We ran strained cells' stresses (r2SCAN+rVV10) on BaAu2S2 (I41/amd) (temperature: 600, bands: hse06, carriers: holes, doping: 19) and found that its AMSET input longitudinal modulus is 57 GPa.
When CuHg2AlTe4 (Pmn21) is calculated with strained cells' stresses (r2SCAN+rVV10), the AMSET input longitudinal modulus is 71 GPa.
We ran strained cells' stresses (r2SCAN+rVV10) on ordered Ge1.5Si0.5Te3 (P1) and found that its AMSET input longitudinal modulus is 28 GPa.
When PbPtS3 (Pnma) (temperature: 600, bands: hse06, carriers: electrons, doping: 19) is calculated with strained cells' stresses (r2SCAN+rVV10), the AMSET input longitudinal modulus is 87 GPa.
We ran strained cells' stresses (r2SCAN+rVV10) on Pb4MgSe5 (C2/m) (temperature: 600, bands: hse06, carriers: holes, doping: 19) and found that its AMSET input longitudinal modulus is 92 GPa.
When CuAgAsP3 (P21) (temperature: 600, bands: hse06, carriers: holes, doping: 19) is calculated with strained cells' stresses (r2SCAN+rVV10), the AMSET input longitudinal modulus is 129 GPa.
When AgZn2InTe4 (I-42m) (temperature: 900, bands: hse06, carriers: electrons, doping: 19) is calculated with strained cells' stresses (r2SCAN+rVV10), the AMSET input longitudinal modulus is 72 GPa.
We ran strained cells' stresses (r2SCAN+rVV10) on MgTe9 (C2) (temperature: 600, bands: hse06, carriers: holes, doping: 19) and found that its AMSET input longitudinal modulus is 46 GPa.
We ran strained cells' stresses (r2SCAN+rVV10) on V2O5 (C2/m) and found that its AMSET input longitudinal modulus is 131 GPa.
We ran strained cells' stresses (r2SCAN) on Na3HTe (P63/mmc) and found that its AMSET input longitudinal modulus is 46 GPa.
When ordered Cd0.5Zn0.5Sb (P21/c) (temperature: 600, bands: hse06, carriers: electrons, doping: 19) is calculated with strained cells' stresses (r2SCAN+rVV10), the AMSET input longitudinal modulus is 90 GPa.
We ran strained cells' stresses (r2SCAN+rVV10) on RbInAs4 (C2) (temperature: 600, bands: hse06, carriers: electrons, doping: 19) and found that its AMSET input longitudinal modulus is 40 GPa.